Simulation summary

At the LDA+U level, trigonal Sc2CuGeO5 in P3m1 shows a net magnetic moment of 0.00 μB per atom. At the PBEsol level, orthorhombic PtCo3Pd in Imm2 (lattice fixed to that of FeCo3Pd) shows a net magnetic moment of 1.16 μB per atom.